crystal, symmetry, case, functional, remark, result
juangodoyite C2CuNa2O6, P21/c, at 300 K, r²SCAN, -, median free path (heat carriers) 13 nm; median speed (heat carriers) 2.6 km/s; median lifetime (heat carriers) 3.9 ps
trigonal CaSb2Zn2, P-3m1, positive charge carriers (holes), r2SCAN with spin–orbit coupling, "The undoped crystal's own electrons and holes change the coefficient by 10 μV/K or more up to 10¹⁹ per cm³ at 300 K, up to 10¹⁹ at 600 K and up to 10²⁰ at 900 K, and the second set's often at heavier doping and lower temperature too. Those values, of which some even have their sign reversed, hang on the overlap, and on giving electrons and holes the same relaxation time. r2SCAN can close a real gap. HSE06 gives these bands a gap of 0.27 eV", "highest power factor over relaxation time (with a coefficient of at least 100 microvolt per K, 300 K) 3.8 ×10¹⁰ W/(m K² s); highest power factor over relaxation time (with a coefficient of at least 100 microvolt per K, 600 K) 9.4 ×10¹⁰ W/(m K² s); highest power factor over relaxation time (with a coefficient of at least 100 microvolt per K, 900 K) 15 ×10¹⁰ W/(m K² s)"